Simulation summary

At the HSE06+D3 level, C2 F6 Hg2 O6 Se2 in P-1 (P = 1.5 GPa) shows a calculated min. direct gap of 4.305 eV and a harmonic mean of the directional hole effective masses of 3.783 mₑ.
At the r2SCAN level, Ga2 Mn3 Si1 in Cmmm shows a total magnetic moment per atom of 1.3 μ_B/atom.
At the SCAN level, SnGeSSe3 in P3m1 (+2.4% biaxial strain in the (0001) plane) shows a calculated VBM–CBM gap of 0.3 eV.
At the SevenNet-0 (machine-learned potential) level, Ba2 O3 Sr1 in C2/m (ordered C2/m structure) shows a mean atomic volume of 21 Å³ per atom.
At the r2SCAN level, Al2 La1 Li1 Pt2 in P-3m1 shows a ΔE_f of -1.0 eV atom⁻¹.
At the r2SCAN+rVV10 level, TiNi5Cu2 in I4/mmm (+0.8% biaxial strain in the (001) plane) shows a mean atomic volume of 11 Å³ per atom.
At the PBEsol level, ordered ScW0.5Mo0.5 in P4mm shows a density of states within about 0.2 eV of the Fermi energy of 0.786 states/eV per atom and an average Fermi velocity of 3.279 10⁵ m/s.
At the PET-MAD-S 1.6 (machine-learned potential) level, HgGe2SnS4 in Cmmm shows a mean atomic volume of 21 Å³ per atom.
At the AM05 level, Br2 Cl2 Cs1 Lu1 in R3m shows a harmonic mean of the directional hole effective masses of 1.787 mₑ.
According to r2SCAN+rVV10, ordered MgS0.8Te0.2 in I-4 (remark: doubtful: it includes the strain energy of another functional's geometry) has a ΔE_f of -1.5 eV atom⁻¹.
According to SevenNet-0 (machine-learned potential), C2 N4 Si1 in Pn-3m ((111) biaxial strain, ε = +3.6%) has a mean atomic volume of 20 Å³ per atom.
According to r2SCAN+D3(BJ), S6 Sn1 Ta1 Zr1 in Cm ((001) biaxial strain, ε = +0.5%) has a density of states within about 0.2 eV of the Fermi energy of 0.256 states/eV per atom, an elastic strain energy of 0.252 meV per atom and a mean in-plane normal stress in the tension-positive convention of 0.413 GPa.